DFT results

1. cubic TiNb2V (space group #216): MACE-MPA-0 (machine-learned potential) shear modulus (Hill average) 8.27 GPa, Young's modulus (Hill average) 24.29 GPa, elastic constant C11 176.2 GPa, elastic constant C12 101.1 GPa, elastic constant C44 0.68 GPa, Poisson's ratio (Hill average) 0.468
2. orthorhombic LaCoC2 (space group #38): PBEsol+DMFT largest lasting moment of a d shell in the paramagnet 0.158 μB, largest instantaneous moment of a d shell 1.448 μB, mass enhancement of the quasiparticles 1.288
3. LaPd4Zn (space group Cmmm): AM05 density of states within about 0.2 eV of the Fermi level 0.383 states/eV per atom
4. CuGeP2 (space group I-42d), +2% biaxial strain in the (001) plane, other dimensions held: DFT (r2SCAN) density of states within about 0.2 eV of the Fermi level 0.509 states/eV per atom, energy relative to the unstrained cell 8.753 meV/atom, mean in-plane stress, positive in tension 3.625 GPa
5. hexagonal Hf4C2AsTe (space group #187): DFT (PBEsol) volume 16.2 Å³ per atom
6. orthorhombic GeNb3C3Sn (space group #25), +1.5% biaxial strain in (001), no Poisson relaxation: r2SCAN+rVV10 lowest optical phonon at the zone centre (negative if imaginary) 45.76 cm⁻¹
7. hexagonal RbICl2 (space group #194): DFT (r2SCAN) calculated band gap 2.54 eV
8. cubic V6AgNi (space group #200): WC density of states within about 0.2 eV of the Fermi level 1.563 states/eV per atom